DFT results

HSE06 run on CsRbAgBi in P21/m finished: average distance from the Bi site to its 2 nearest neighbors = 2.791 Å